Computed values

When cubic InLaLi<sub>2</sub> (space group F-43m, cubic) is calculated with r2SCAN, the magnetic moment per atom is 0.00 Bohr magnetons per atom.

When tetragonal Cu<sub>2</sub>Mg<sub>5</sub>Ge (space group I4/mcm, tetragonal) is calculated with r2SCAN, the magnetic moment per atom is 0.00 Bohr magnetons per atom.

We ran r2SCAN+U on rhombohedral MnCaLi<sub>2</sub>F<sub>6</sub> (space group R3, rhombohedral) (remark: the magnetic order is undecided) and found that its magnetic moment per atom is 0.50 Bohr magnetons per atom.

We ran PBEsol on cubic Mo<sub>2</sub>TaPa (space group Fm-3m, cubic) and found that its magnetic moment per atom is 0.00 Bohr magnetons per atom.

We ran r2SCAN+rVV10 on B3 magnesium selenide and found that its magnetic moment per atom is 0.00 Bohr magnetons per atom.

When triclinic BiPSe<sub>2</sub>S<sub>2</sub> (space group P-1, triclinic) is calculated with r2SCAN+D4, the magnetic moment per atom is 0.00 Bohr magnetons per atom.

We ran r2SCAN on tetragonal InTcSc<sub>2</sub> (space group P4/mmm, tetragonal) and found that its magnetic moment per atom is 0.00 Bohr magnetons per atom.

When orthorhombic Ga<sub>2</sub>GeTe (space group Pmc2<sub>1</sub>, orthorhombic) is calculated with r2SCAN+rVV10, the magnetic moment per atom is 0.00 Bohr magnetons per atom.